1. wurtzite GaN (P63mc), In on Ga's site next to Li on Ga's site, charge -2, Cs symmetry: r2SCAN interatomic distance d_Li–N from the defect Li, averaged over 4 adjacent N atoms 2.016 Å, total magnetic moment (spin contribution) 0 Bohr magnetons